Computed values

1. Ti4AsPS4 (space group P2/m): HISS density of states within about 0.4 eV of the Fermi level 0.345 states/eV per atom
2. LaAg4In (space group F-43m): HSE calculated smallest direct gap 0.641 eV, shear modulus (Hill average) 35.09 GPa, Young's modulus (Hill average) 91.32 GPa, elastic constant C11 111.9 GPa, elastic constant C12 58.91 GPa, elastic constant C44 42.36 GPa
3. SnSi2 (space group Imma), 1 GPa: r²SCAN volume 24.0 Å³ per atom
4. Ti2BC (space group Amm2): r²SCAN density 5.011 g/cm³, mean distance to the nearest neighbour 2.015 Å, mean distance from B to its 2 nearest neighbours 1.728 Å, mean distance from C to its 2 nearest neighbours 1.728 Å
5. NaInZrSe3 (space group P21/m): r2SCAN0 calculated band gap 1.74 eV
6. B1 MgSe: DD-RSH-CAM calculated band gap 2.88 eV; vs measured: MgSe (zinc blende, F-43m): band gap 4.05 eV (300 K)
7. BaO2 (space group Fm-3m): optPBE-vdW (remark: doubtful: a missing or small moment may come from starting with too little spin, or none) formation energy -1.37 eV per atom; vs measured: BaO2 (tetragonal, I4/mmm): formation enthalpy -630 kJ/mol (298 K)
8. Heusler MnPd2Ge (space group Fm-3m): r2SCAN+rVV10 density of states within about 0.2 eV of the Fermi level 0.409 states/eV per atom, mean Fermi velocity 7.227 10⁵ m/s, spin polarisation near the Fermi level -4.87 %, largest spin moment on one atom 4.173 μB
9. MoAu5 (space group Cmmm): AM05 (remark: not the ground state) magnetic moment 0.30 μB per atom
10. Pb4ZnS4Te (space group Imm2): GAM hole mass (harmonic mean over directions) 0.787 m_e
11. HfFeIrIn (space group F-43m): PBEsol+DMFT largest lasting moment of a d shell in the paramagnet 0.436 μB, largest instantaneous moment of a d shell 1.773 μB, mass enhancement of the quasiparticles 1.694
12. Ga2TaAsO8 (space group Cmmm): r²SCAN lattice constant a 6.301 Å, lattice constant b 6.522 Å, lattice constant c 5.947 Å, density 7.111 g/cm³, mean distance to the nearest neighbour 1.888 Å